Computed values

Compound; Case; Method; a [Å]; Vertical height h between the lowest and highest atoms [Å]
CaMgSbI; sheet; GGA-PBEsol; 4.591; 10.89